Computed values

Task: estimate the binary-encounter-Bethe (BEB) theory on G0W0 levels//ωB97X-D3(BJ) result for gaseous MoEtCl3 (name: trichloro(ethyl)molybdenum) (remark: not checked against measurements).
Answer: maximum total EI cross section 21.5 Å² and peak position of the electron-impact ionization cross section 70 eV